Simulation summary

Crystal & Symmetry & Theory & Computed bandgap energy [eV] \\
\hline
Ca$_{2}$Sn$_{3}$O$_{8}$ & R-3m & DD-RSH-CAM with spin-orbit coupling & 5.89 \\